The recoil ejection of AlF from the surface of fluorinated α-Al2O3(0001) with 5.1 terminal F and 5.1 bridging F per nm² (AlF (bridging ligands included) given a 33.07 eV kick normal to and out of the surface, 5 Al-O and 2 F-Al bonds to the surface, Al lying 3.24 Å below the top atom, 1.37 nm² lateral cell, 0 K, one MD run, desorbing fragment = kicked atoms with retained ligands, minus any fragments that broke loose) was studied in r2SCAN molecular dynamics, where its departing fragment's kinetic energy normal to the surface at 124.87 fs equals 1.00 eV and its departing fragment's kinetic energy normal to the surface at 152.17 fs equals 0.47 eV.

The recoil ejection of InBr from the surface of initially bare amorphous InGaZnO4, with O replaced by 2 Br at 3.4 per nm² (single-trajectory MD, 8.879 eV recoil of the whole InBr group along the outward surface normal, 3 In-O and 2 In-Br bonds to the surface, In 1.86 Å below the highest atom, 1.16 nm² cell, 0 K, departing fragment including ligands taken along by the kicked atoms and excluding any that broke off) was studied in r2SCAN molecular dynamics (remark: a learned potential made the glass), where its departing fragment's kinetic energy normal to the surface at 20.04 fs equals 7.67 eV, its departing fragment's kinetic energy normal to the surface at 38.04 fs equals 6.11 eV, its departing fragment's kinetic energy normal to the surface at 59.04 fs equals 4.54 eV, its departing fragment's kinetic energy normal to the surface at 86.04 fs equals 3.13 eV, its departing fragment's kinetic energy normal to the surface at 116.04 fs equals 2.18 eV and its departing fragment's kinetic energy normal to the surface at 152.04 fs equals 1.50 eV.

Within r2SCAN molecular dynamics, the recoil ejection of Cl from the surface of (111) face of silicon with every top atom singly terminated by hydrogen and a subsequent HCl loading of 2.6 nm⁻² (kick along the outward normal to the Cl atom, which has 1 Cl-Si bond to the surface and is outermost, 1.15 nm² cell at 0 K, one trajectory after a recoil of 3.997 eV, the departing fragment being the kicked atoms with any ligands that hung on them, less any that have broken away) is found to have a departing fragment's kinetic energy normal to the surface at 12.9 fs of 3.43 eV, a departing fragment's kinetic energy normal to the surface at 23.67 fs of 2.55 eV, a departing fragment's kinetic energy normal to the surface at 39.07 fs of 1.37 eV, a departing fragment's kinetic energy normal to the surface at 65.47 fs of 0.32 eV, a departing fragment's kinetic energy normal to the surface at 98.47 fs of 0.29 eV and a departing fragment's kinetic energy normal to the surface at 212.87 fs of 0.15 eV.

Within r2SCAN molecular dynamics, the recoil ejection of ZnCl from the surface of hexagonal (wurtzite) ZnO(10-10), starting from the bare surface, with 2 Cl in place of O at 1.5 per nm² (single trajectory, E_recoil = 6.541 eV, ZnCl with its bridging ligands kicked collectively along the outward normal, 2 Zn–O + 1 Zn–Cl + 2 Cl–Zn bonds to the surface, Zn depth 2.85 Å below the top atom, cell area 1.34 nm², 0 K, leaving fragment = kicked atoms + ligands still attached − any lost) is found to have a departing fragment's kinetic energy normal to the surface at 165.17 fs of 0.90 eV, a departing fragment's kinetic energy normal to the surface at 207.17 fs of 0.59 eV and a departing fragment's kinetic energy normal to the surface at 264.17 fs of 0.25 eV.